Computed values

GGA-PBEsol run on ordered CGe0.5Si4.5 [No. 156] (remark: without LO-TO splitting) finished: highest Γ-point phonon frequency = 716 cm-1